## Y6AsP4Bi [C2/m], +0.8% uniaxial strain along [001]
DFT-r2SCAN results
DOS near EF (about ±0.4 eV): 0.106 states/eV per atom
elastic strain energy: 0.590 meV/atom
σ_uniaxial (tensile > 0): 0.991 GPa